We ran HSE06 hybrid DFT on RuBC in Amm2, no. 38 (remark: doubtful: the cell and its end members may not have kept one structure) and found that its energy of mixing from RuB2 and RuC2 in the Pmmn structure is 177.6 meV/atom.
We ran r2SCAN meta-GGA on Ru2B3C in Fmm2, no. 42 (remark: doubtful: the cell and its end members may not have kept one structure) and found that its energy of mixing from RuB2 and RuC2 in the Pmmn structure is 153.0 meV/atom.